Simulation summary

crystal  functional  remark  thermochemical threshold energy at 0 K [eV]
reaction TeHF(g) + e⁻ → TeF⁻(g) + H(g)  CCSD(T)//ωB97X-D3(BJ)  not checked against measurements  0.50
gas-phase dissociative ionization e⁻ + SiCl3(OMe) → SiCl3⁺ + OCH3 + 2 e⁻  r2SCAN-D4//ωB97X-D3(BJ)  not checked against measurements  12.64
electron-induced heterolysis GeH3(OH) → GeH3⁺ + OH⁻ in the gas phase  B2GP-PLYP-D3(BJ)//ωB97X-D3(BJ)  not checked against measurements  10.41
dissociative ionization of gaseous Si(O)H into SiH + O⁺ + 2 e⁻ by electron impact  PBE0-D3(BJ)//ωB97X-D3(BJ)  not checked against measurements  19.73